Crystal, Space group, System, Functional, Remark, Result
4H-SiC, -, "(V_Si + F_C) complex, lowest formation energy configuration for each q", r2SCAN meta-GGA, its two charges lie on unlike sites or axes; not checked against measurements, "(0/+1) CTL above the VBM 1.36 eV; dε(+1/0)/dP, referenced to the VBM 3 meV/GPa; pressure coefficient of the (+1/0) transition level relative to the conduction band, as depth below the CBM 0 meV/GPa"
ferroelectric orthorhombic ZrO2, -, "point defect B_O, Wyckoff 4a site, coordinated by 4 Zr and 3 O, mean neighbour distance 2.35 Å", r2SCAN with HSE06 band edges, a charge may not be stable; the host's gap may be too narrow, (-3/+1) CTL above the VBM 4.19 eV; (-3/+1) CTL below the CBM 1.31 eV
HfZrO4, P-1, "point defect Ta_i, alloy with an ordered atomic arrangement", G₀W₀@r2SCAN + r2SCAN relaxation energies, "a lower state may be missing; spin-orbit coupling matters here, and is left out; less sure for a partly filled d or f shell; the host's gap may be too narrow; not converged with the cell's size; not checked against measurements", (+2/+3) CTL above the VBM 3.31 eV; (+1/+2) CTL above the VBM 4.04 eV
substrate-free 1L 2H-WSe2 containing an intralayer Mo interstitial, -, -, HSE06 hybrid DFT, such values missed their lab check, (+1/+2) CTL above the VBM -0.19 eV; (+1/+2) CTL below the CBM 2.27 eV; CTL (+2/+1) w.r.t. vacuum -5.67 eV